{"compound": "wurtzite gallium(III) nitride", "system": "Re_{Ga} defect, spin-1/2 center with charge +1, near-Cs symmetry", "method": "DD-PBE0 on HSE06 geometries", "net spin on all the Ga atoms [electrons]": 0.08, "net spin on all the N atoms [electrons]": 0.19, "net spin on all the Re atoms [electrons]": 0.72}